DFT results

We ran SevenNet-0 (machine-learned potential) on Li substituting for Zn (site 4 of 5) in Sr2CuZn7 (space group C222) (1 in 21) and found that its substitution energy E_sub is 0.34 eV.
When Al substituting for Ge (Al_Ge) (site 3 of 3) in triclinic Ge3 Se2 Sn3 Te4 (space group P1, no. 1) (1 in 6) is calculated with HSE06 (remark: doubtful: it includes the strain energy of another functional's geometry), the substitution energy E_sub is -0.13 eV.
We ran PBEsol on Bi substituting for Se (next to 3 In and 1 Mg) in MgMnIn4Se8 (space group R3m) (1 in 16) (remark: not the ground state) and found that its substitution energy E_sub is 2.16 eV.
When Fe substituting for Sn (Fe_Sn) in rhombohedral Au5 Sn1 (space group R32, no. 155) (1 in 4) is calculated with r²SCAN (remark: doubtful), the substitution energy E_sub is 0.63 eV.
We ran HSE06 on Na substituting for Ir (Na_Ir) in rutile-type IrO2 (1 in 8) (remark: doubtful: it includes the strain energy of another functional's geometry) and found that its substitution energy E_sub is 1.20 eV.
We ran r²SCAN+rVV10 on Al substituting for Hg (Al_Hg) (site 2 of 4) in orthorhombic Hg8 S1 Te7 (space group Fmm2, no. 42) (1 in 16) (remark: doubtful: it includes the strain energy of another functional's geometry) and found that its substitution energy E_sub is -0.47 eV.
When Hf substituting for In (Hf_In) (site 2 of 2) in rhombohedral As3 Ga1 In2 (space group R3, no. 146) (1 in 8) is calculated with r²SCAN+D3(BJ)-ATM+SOC (remark: doubtful: it includes the strain energy of another functional's geometry), the substitution energy E_sub is 0.48 eV.
We ran PET-OMat-S (machine-learned potential) on Al substituting for Si (Al_Si) in tetragonal Mn1 Nb2 Si2 (space group P4/mbm, no. 127) (1 in 12) (remark: not the ground state) and found that its substitution energy E_sub is 0.87 eV.
When Pb substituting for Mg in MgSc2Ni (space group P4/mmm) (1 in 8) is calculated with HSE06, the substitution energy E_sub is -1.23 eV.
When Cu substituting for Zn in Cd2ZnSSe2 (space group Cmc21) (1 in 6) is calculated with r²SCAN+D3(BJ) (remark: doubtful: it includes the strain energy of another functional's geometry), the substitution energy E_sub is 1.96 eV.
When Al substituting for Cd (Al_Cd) in monoclinic Ag2 Cd1 Se4 Sn1 (space group Pm, no. 6) (1 in 4) is calculated with r²SCAN, the substitution energy E_sub is -1.21 eV.
We ran GAM on Sn substituting for As (Sn_As) (site 1 of 3) in monoclinic As3 Ga3 In2 Sb2 (space group Cm, no. 8) (1 in 9) (remark: doubtful) and found that its substitution energy E_sub is 0.98 eV.